DFT results

Compound & Space group & System & Functional & Remark & Result \\
\hline
gallium mononitride & - & potassium at the gallium position (K_Ga), net spin moment: 0 μB for charge +2, 1 μB for charge +1 & DFT-HSE06 & the spin is unsure; may be a broken-symmetry spin state; such values missed their lab check & relaxation energy in charge state +2, from the equilibrium geometry of charge state +1 0.64 eV; HR factor, q = +2, starting at the q = +1 geometry 19; effective vibrational quantum ħΩ at charge +2 along the generalized coordinate Q between charge states +2 and +1 28 meV; relaxation energy in charge state +1, from the equilibrium geometry of charge state +2 0.56 eV; HR factor, q = +1, starting at the q = +2 geometry 16; effective vibrational quantum ħΩ at charge +1 along the generalized coordinate Q between charge states +2 and +1 29 meV \\
bare Co(0001) & - & reaction MoO2Cl2 → MoO2Cl* + Cl* at a full inhibitor layer of (dimethylamino)trimethylsilane (bound by SiMe3(NMe2) → SiC5H14N* + ½ H2; 2.0 per nm²), less one molecule per cell,, 1.47 nm² cell, gas at 10 Pa & transition-state theory on optB88-vdW//r2SCAN+rVV10 & not checked against measurements; an upper limit; with estimated vibrations & log10 of the reactive sticking coefficient at 400 °C 0.0 \\
one Zr atom on free-standing monolayer 1H-MoS2 with two neighbouring empty S columns & - & - & rev-vdW-DF2 on r2SCAN+rVV10 geometries & the same calculation in r2SCAN+rVV10 missed its lab check; a lower state that displaces an atom of the sheet isn't counted & E_bind at the most favourable binding site, free-atom reference, positive when bound 7.02 eV; relative energy of the deepest site (zero: adatom on pristine sheet) -3.61 eV \\
reaction Ru(CH2CHCHCH2)(PhEt)(g) + 32 O3(g) → Ru(s) + 12 CO2(g) + 32 O2(g) + 8 H2O(g) & - & PhEt: ethylbenzene & RPBE//rev-vdW-DF2 & this method missed its lab check, putting depositions too far uphill & ZPE-uncorrected reaction energy (electronic energies only) -113.30 eV; Gibbs free energy of reaction at 200 °C and 1 bar partial pressure of each gas -125.91 eV; Gibbs free energy of reaction at 300 °C and 1 bar partial pressure of each gas -128.65 eV; Gibbs free energy of reaction at 400 °C and 1 bar partial pressure of each gas -131.33 eV \\
O₂* dissociation to 2 O* on CH₂CHCH₂/Rh(111) at a coverage of 3.0 CH₂CHCH₂/nm² & - & 1.01 nm² surface supercell & r2SCAN+rVV10//rev-vdW-DF2 & the same calculation in rev-vdW-DF2 missed its lab check on clean surfaces' barriers; the slab's lower magnetic state isn't used & forward activation barrier from the adsorbed reactant 0.11 eV; reverse activation energy relative to the separately adsorbed products 2.85 eV \\
tetragonal P42/nmc phase of Hf₀.₅Zr₀.₅O₂ with La on 6.25% of the cation sublattice, 1.56% of O sites vacant for charge compensation and a further 3.12% vacant without compensation & - & zero stress, one Hf₁₅Zr₁₅La₂O₆₁ special quasirandom structure (SQS) & r2SCAN+rVV10 & the tetragonal cell is distorted, and is tetragonal only on average & mean atomic charge of La from Bader analysis 2.14 e; mean atomic charge of Hf from Bader analysis 2.68 e; mean atomic charge of Zr from Bader analysis 2.59 e; mean atomic charge of O from Bader analysis -1.36 e \\
molybdenum & - & vacancy-mediated zirconium diffusion on the molybdenum sublattice, path: the lowest for long-range travel & DFT-PBEsol & this method missed its lab check & lowest principal value of the elastic dipole difference, saddle point minus orientation-averaged ground state (positive = expansive) -4.5 eV; second-largest eigenvalue of the migration dipole tensor P_sad − ⟨P_gs⟩, ground state averaged over its orientations, positive sign for dilation 1.3 eV; ΔP_max, largest principal elastic dipole of the transition state after subtracting the orientation-averaged ground-state dipole (positive for dilatation of the crystal) 2.8 eV \\
m-hafnium(IV) oxide & - & silicon–oxygen defect pair (Si_Hf–Oᵢ), q = -2, 3-coordinate O site, point group C1 & RPBE at r2SCAN's lattice & - & average distance between the defect Si atom and 4 neighboring O atoms 1.674 Å; average distance between the defect O atom and 2 neighboring Hf atoms 2.067 Å \\
gas-phase reaction VI4 → VI3 + I & - & - & ωB97M-V//PBE0-D3(BJ) & unsure, as CCSD(T) disagrees & bond-breaking enthalpy at 298 K 129.0 kJ mol⁻¹; Gibbs free energy of reaction at 298 K and 1 bar 85 kJ mol⁻¹; Gibbs free energy of reaction at 500 K and 1 bar 53 kJ mol⁻¹; Gibbs free energy of reaction at 700 K and 1 bar 22 kJ mol⁻¹ \\
gas-phase reaction [In(OMe)3]2 → 2 In(OMe)3 & - & - & a collision-limit estimate on CCSD(T)//PBE0-D3(BJ) & not checked against measurements & upper bound on log10(k∞/s⁻¹) at 200 °C -6.3; upper bound on log10(k∞/s⁻¹) at 300 °C -1.9; upper bound on log10(k∞/s⁻¹) at 400 °C 1.2 \\
CNTi₂ & I4₁/amd & molybdenum at the titanium position (Mo_Ti), ordered phase of the alloy & RPBE on r2SCAN geometries & not checked against measurements & solution energy of Mo relative to bulk Mo and bulk Ti 2.22 eV \\
zinc-blende GaSb & F-43m & interstitial P & DD-RSH-CAM & - & d_min(P–Ga), q = +1 2.27 Å; d_min(P–Ga), q = 0 2.27 Å; d_min(P–Ga), q = -1 2.24 Å \\
α-aluminum(III) oxide & - & copper interstitial defect (Cuᵢ), charge +2, spin 1/2, about Ci symmetry, nucleus: Cu with 6 O at 1.93 to 2.06 Å and 2 Al at 2.25 Å, part of the defect and with the most spin & r2SCAN on HSE06 geometries & transition-metal guests' couplings missed their lab check; the orbital term is left out, and may be large & ⁶³Cu anisotropic hyperfine constant b (A∥ = a + 2b) -249 MHz \\
As substituting Si at the Σ3 (111)[11̄0] symmetric tilt GB in Fm3̄m fluorite NiSi₂ & - & one solute per 0.88 nm² of boundary area & DFT-r2SCAN & not checked against measurements & min E_seg vs. substitutional solute in bulk NiSi₂ (E_seg < 0: segregation favored) -1.09 eV \\
amorphous In-Ga-Zn oxide (In:Ga:Zn = 2:1:2) & - & O atom (bonded to 1 Ga and 3 Zn at 1.86 to 2.15 Å), defect-free, quenched sample 4 & DFT-r2SCAN & such values missed their lab check; a learned potential made the glass & C_Q(¹⁷O) 3.02 MHz; asymmetry η_Q of the quadrupole coupling tensor 0.41 \\
product-side complex on the gas-phase ligand-exchange pathway from CuCl + AlI₃ to CuI + AlClI₂ & - & singlet state & PBE0-D3(BJ)//ωB97X-D3(BJ) & not checked against measurements & ΔH_298 with respect to the isolated reactants -229.1 kJ mol⁻¹ \\